Computed values

tetragonal C1 O1 Ti4 [I4_1md] by DFT-r2SCAN => nearest-neighbour Ti–O distance 2.06 Å, nearest-neighbour Ti–C distance 2.09 Å
monoclinic Al2 Br8 Sr1 [P2/c] by r²SCAN+rVV10 => nearest-neighbour Al–Br distance 2.31 Å, nearest-neighbour Sr–Br distance 3.17 Å